DFT results

MgF2(110), reaction Mg* + F* + SiCl4(g) → MgCl* + SiFCl3(g) at a top Mg atom (originally bonded to 5 F), 1.58 nm² cell; HSE06-D3(BJ)//r2SCAN+rVV10 (remark: not checked against measurements; a state may be metastable); ΔE_rxn for the ligand-uptake step: 0.28 eV
F-terminated β-Ga2O3(010) (11.6 F/nm²), reaction Ga(OH)2* + F* + H2O(g) → Ga(OH)3* + HF(g) at a top Ga atom (originally bonded to 3 F and 2 O), 1.37 nm² cell; HSE06-D3(BJ)//r2SCAN+rVV10 (remark: not checked against measurements; a state may be metastable; the surface is metastable, as it has a lower form); ΔE_rxn for the ligand-uptake step: 0.10 eV
ScF3(100) slab at its fivefold-coordinated site, reaction Sc(OCH3)* + F* + CH3OH(g) → Sc(OCH3)2* + HF(g) at a top Sc atom (originally bonded to 5 F), 1.62 nm² cell; RPBE//r2SCAN+rVV10 (remark: not checked against measurements); ΔE_rxn for the ligand-uptake step: 0.92 eV
ZnF2(110), reaction Zn* + TMEDA(g) → Zn(TMEDA)* (TMEDA = tetramethylethylenediamine) at a top Zn atom (originally bonded to 5 F), 1.65 nm² cell; HSE06-D3(BJ)//r2SCAN+rVV10 (remark: not checked against measurements); ΔE_rxn for the ligand-uptake step: -2.38 eV
LaF3(0001), reaction La* + NMe3(g) → La(NMe3)* at a top La atom (originally bonded to 9 F), 1.33 nm² cell; ωB97M-V//r2SCAN+rVV10 (remark: not checked against measurements); ΔE_rxn for the ligand-uptake step: -1.02 eV
F-terminated α-Al2O3(0001) (10.2 F/nm²), reaction Al* + F* + SiH4(g) → AlH* + SiH3F(g) at a top Al atom (originally bonded to 3 F and 3 O), in a rebuilt form of the surface, 1.37 nm² cell; HSE06-D3(BJ)//r2SCAN+rVV10 (remark: not checked against measurements; a state may be metastable; the starting site has a lower form; the surface has many rebuilt forms, and lower ones may exist); ΔE_rxn for the ligand-uptake step: 0.64 eV
GaN(0001), with three F for every four top Ga atoms, reaction GaCl* + F* + SiCl4(g) → GaCl2* + SiFCl3(g) at a top Ga atom (originally bonded to 3 N and 3 F), 1.40 nm² cell; HSE06-D3(BJ)//r2SCAN+rVV10 (remark: not checked against measurements; the polar slab has an unscreened field); ΔE_rxn for the ligand-uptake step: -0.99 eV
HfF4(100) + 1 HfF4 unit, reaction Hf* + pyridine(g) → Hf(py)* (py = pyridine) at the added Hf atom (originally bonded to 6 F), 1.52 nm² cell; r2SCAN+rVV10 (remark: not checked against measurements); ΔE_rxn for the ligand-uptake step: -1.83 eV